Simulation summary

crystal	space group	theory	remark	result
ZnIrBr6	P3	DFT (r2SCAN)	-	density 5.661 g/cm³; mean distance to the nearest neighbour 2.455 Å; lattice constant a 6.472 Å; lattice constant c 17.88 Å
C6H2Cl2N2O	P212121	r2SCAN+rVV10	doubtful	hole mass (harmonic mean over directions) 7.392 m_e